Computed values

ferroelectric orthorhombic HfO2 (+1.2% shear deformation between [100] and [010]) was studied in DFT (r2SCAN), where its ε(0) equals 21.7. In the lab, HfO2 (orthorhombic ferroelectric, Pca21) shows a static permittivity of 30 (approximate value, polycrystalline film). LiZn2GaSe4 in I-42m was studied in hybrid DFT (HSE06), where its computed band-gap energy equals 2.70 eV. AlBiO3 in R-3, No. 148 was studied in DFT (PBEsol), where its elastic stiffness constant C33 equals 16.86 GPa, its elastic stiffness constant C44 equals 17.22 GPa, its Hill-averaged Poisson ratio equals 0.212, its longitudinal acoustic velocity (polycrystalline average) equals 3.553 km s⁻¹, its polycrystalline shear wave velocity equals 2.148 km s⁻¹ and its elastic Debye temperature θD equals 292.4 K. C2MgO6Pb in R-3, No. 148 was studied in BLYP, where its B0 equals 77 GPa.